DFT results

Calculations on vanadium(II) oxide [P6_3/mmc] with r²SCAN yield a bulk modulus B of 190 GPa.

Calculations on Ba2AuBi [Fm-3m] with r2SCAN+rVV10 yield a bulk modulus B of 35 GPa.

Calculations on lead metatantalate [C2/c] with r²SCAN yield a bulk modulus B of 119 GPa.

With r²SCAN, we obtain for Mg10N [R-3m] a bulk modulus B of 46 GPa.

With r²SCAN, we obtain for metaboric acid [C2] a bulk modulus B of 75 GPa.

Calculations on Ti2Be3Si [R-3m] with r²SCAN yield a bulk modulus B of 146 GPa.

With r²SCAN, we obtain for Sc2Ti3B10 [P6/mmm] a bulk modulus B of 232 GPa.

Calculations on Ti7NbN8SBr7 [P4mm] with r²SCAN yield a bulk modulus B of 28 GPa.

With r²SCAN, we obtain for Zn2PtO4 [P2/c] a bulk modulus B of 174 GPa.

With r²SCAN, we obtain for gallium mononitride [P6_3mc] a bulk modulus B of 68 GPa. In experiments on GaN (hexagonal, P63mc), the bulk modulus is 188 GPa.

With r2SCAN+U, we obtain for NaBiFeTaO6 [R3] a bulk modulus B of 133 GPa.

Calculations on Na2BiSbSe4 [P21/m] with r²SCAN yield a bulk modulus B of 33 GPa.